Computed values

[DFT-PBEsol] MgRh6As4 (space group P-6m2): DOS near E_F (about ±0.4 eV) = 0.468 states/eV per atom
[optB88-vdW] VCoNiSi3 (space group R3m), Si_{Co}⁰ center (next to 7 Si and 1 V), periodic cell with 36 atoms: DOS near E_F (about ±0.4 eV) = 0.533 states/eV per atom
[DFT-PBEsol] La5Pb3 (space group P63/mcm), Cd_{Pb} center, Cd doping level: 8.33%: DOS near E_F (about ±0.4 eV) = 1.151 states/eV per atom
[RPBE] TiVO4 (space group Cmmm), v_{O}⁰ center (next to 1 Ti and 2 V), periodic cell with 24 atoms: DOS near E_F (about ±0.4 eV) = 0.390 states/eV per atom, spin polarization P close to the Fermi level = 89.32 %, cell spin magnetic moment = 6 Bohr magnetons, maximum spin magnetic moment on a single atom = 1.350 Bohr magnetons
[DFT-PBEsol] Cu2Sb-type manganese aluminum germanide (space group P4/nmm), V_{Ge}⁰ center, periodic cell with 24 atoms: DOS near E_F (about ±0.4 eV) = 0.482 states/eV per atom, spin polarization P close to the Fermi level = -24.82 %, cell spin magnetic moment = 15.72 Bohr magnetons, maximum spin magnetic moment on a single atom = 1.952 Bohr magnetons
[DFT-PBEsol] Ta2Nb2SiN2 (space group F222): DOS near E_F (about ±0.4 eV) = 0.504 states/eV per atom
[GFN1-xTB (tight binding)] NbMoS4, Bi_{Mo} center in a sheet, -1% in-plane biaxial strain, 25% Bi doping: DOS near E_F (about ±0.4 eV) = 0.434 states/eV per atom
[optB88-vdW] PbSnSe2Te (space group R3m): DOS near E_F (about ±0.4 eV) = 0.474 states/eV per atom
[TPSS] MoW2N3 (space group P31c): DOS near E_F (about ±0.4 eV) = 0.551 states/eV per atom
[optB86b-vdW] PbSiGe2 (space group Cm): DOS near E_F (about ±0.4 eV) = 0.142 states/eV per atom
[revPBE] IrCoNiSi6 (space group Imm2), Co_{i}⁰ center, periodic cell with 36 atoms: DOS near E_F (about ±0.4 eV) = 0.245 states/eV per atom
[DFT-PBE] HfZr2Ti2N5 (space group I4/mmm), Cl_{N} center (next to 1 Ti and 5 Zr), Cl doping level: 20% (remark: doubtful: the average over energy may be far from the value at the Fermi level itself, and can even change the other way): DOS near E_F (about ±0.4 eV) = 0.396 states/eV per atom
[DFT-PBE] Au2CuSn3 (space group P63/mmc): DOS near E_F (about ±0.4 eV) = 0.339 states/eV per atom
[DFT-PBE] L12 PdCu3: DOS near E_F (about ±0.4 eV) = 0.367 states/eV per atom, G_H = 48.41 GPa, VRH-averaged elastic modulus E = 131.0 GPa, stiffness matrix element C11 = 184.9 GPa, stiffness matrix element C12 = 130.6 GPa, stiffness matrix element C44 = 71.24 GPa
[DFT-PBE] GeSi4C (space group P3m1), Bi_{Ge} center, -2% biaxial strain in the (0001) plane (indexed on the ordered cell), 1 in 4: DOS near E_F (about ±0.4 eV) = 0.215 states/eV per atom
[DFT (LDA)] 1T-TiSe2 (space group P-3m1): DOS near E_F (about ±0.4 eV) = 0.370 states/eV per atom